Computed values

We ran r2SCAN+rVV10 on the reaction C6H6 → C6H5* + H* (by C-H scission) on clean tungsten (110) surface (surface cell area 1.13 nm²) and found that its Bader charge of the reacting W atom at the transition state is 0.35 e, its Bader charge of the reacting C atom at the transition state is -0.46 e and its Bader charge of the reacting H atom at the transition state is -0.14 e.